Calculated properties

| crystal | symmetry | method | result |
|---|---|---|---|
| ZrTeHBr | #160 | DFT-LDA | E_form -1.3 eV per atom |
| Ti2WAl | P4/mmm | DFT (PBEsol) | softest optical mode frequency at q = 0 (negative if unstable) 189.1 cm-1 |